rVV10 gives HfPtSSe₃ (space group Pm) a V/N of 23.1 A^3/atom. DFT (PBEsol) predicts that BaCuAs₂ (space group Cmcm) has a V/N of 21.9 A^3/atom. r2SCAN meta-GGA gives Cs₃BrCl₂ (space group Cmcm) a V/N of 44.7 A^3/atom. r2SCAN meta-GGA predicts that Pt₃Cu₂ (space group R3̄m) (at 16 GPa) has a V/N of 13.1 A^3/atom. DFT (PBEsol) predicts that KNaO (space group Cmce) has a V/N of 19.7 A^3/atom. LAK gives Ti₂MoCu (space group Fm3̄m) a V/N of 15.6 A^3/atom. DFT (PBEsol) predicts that BaMg₂O₃ (space group Immm) (+0.8% biaxial strain in the (100) plane) has a V/N of 13.2 A^3/atom. DFT (PBEsol) gives TaNbAsBi (space group Pc) a V/N of 19.8 A^3/atom.